With GGA-PBEsol, we obtain for strontium hexafluorozirconate (space group Fm-3m) a volume of 21.5 Å³ per atom.
With GGA-PBEsol, we obtain for Y₃Mg₂ (space group P4/mmm) (pressurized to 6 GPa) a density of states within about 0.2 eV of the Fermi level of 1.135 states/eV per atom.
With r²SCAN, we obtain for LaLuV2O8 (space group I-4m2) (-1.6% biaxial strain in the (100) plane) a mean electron mass of 1.21 electron masses.
Calculations on NiNbTiSi₃ (space group Amm2) with BEEF-vdW yield a volume of 14.2 Å³ per atom.
Calculations on GaMg₂CuTe₄ (space group I-42m) with vdW-DF-cx yield a mean electron mass of 0.12 electron masses.
With r2SCAN+D3(BJ), we obtain for gray arsenic (space group R-3m) (+2% [1-100] uniaxial strain, lateral dimensions fixed) (remark: without LO-TO splitting) a top optical phonon of 257 cm⁻¹. In the lab, unstrained As (A7, R-3m) shows a highest zone-centre phonon of 257 cm⁻¹ (A1g mode, approximate, Raman spectroscopy).
Calculations on radium oxide (space group P6₃/mmc) with r²SCAN yield a calculated smallest direct gap of 2.718 eV.
Calculations on Pb5GeO8 (space group P-1) with LAK (remark: doubtful) yield a mean electron mass of 1.36 electron masses.
Calculations on a sheet of GeScGaTe4 with r²SCAN (remark: doubtful) yield a work function of 5.74 eV.
Calculations on VMoCr₂N₄ (space group P-6m2) (P-6m2 configuration, 18% heteroatomic pairs) with r²SCAN yield a volume of 8.7 Å³ per atom.
Calculations on manganese disulfide (space group P6₃mc) (UUDD spin arrangement) with r2SCAN+rVV10 yield a largest spin moment on one atom of 3.167 μB and an energy relative to the parallel start of 0.975 meV per Mn atom. As measured, MnS2 (pyrite, Pa-3) has an ordered moment of 5 μB (for Mn).
Calculations on cadmium disulfate (space group P-1) with DD-r2SCANH yield a calculated band gap of 9.07 eV.
With r2SCAN+D3(BJ), we obtain for silicon tetrachloride (space group I-43m) a median energy of the optical transitions of 11.09 eV.
Calculations on BiIn₂SbO₈ (space group Immm) with GGA-PBEsol yield a shear modulus (Hill average) of 64.36 GPa, a Young's modulus (Hill average) of 170.3 GPa, a Poisson's ratio (Hill average) of 0.323, a longitudinal speed of sound in a polycrystal of 5.779 km/s, a transverse speed of sound in a polycrystal of 2.954 km/s and an elastic Debye temperature of 420.0 K.
With SCAN+rVV10, we obtain for In2O3 (space group C2/m) (at 5 GPa) a hole mass (harmonic mean over directions) of 1.202 m_e.
Calculations on Al₄Ga₂P₃As₃ (space group Cm) with MACE-MPA-0 (machine-learned potential) yield a lowest optical phonon at the zone centre (negative if imaginary) of 64.73 cm⁻¹.